Simulation summary

r²SCAN+rVV10 predicts that orthorhombic PtSn4 (space group Ccce, #68) has a formation energy of -0.3 eV/atom.

r²SCAN+rVV10 gives orthorhombic Na2SiO3 (space group Cmc2_1, #36) a formation energy of -2.6 eV/atom. Measurements on it find a formation enthalpy of -1524.4 kJ/mol (crystalline).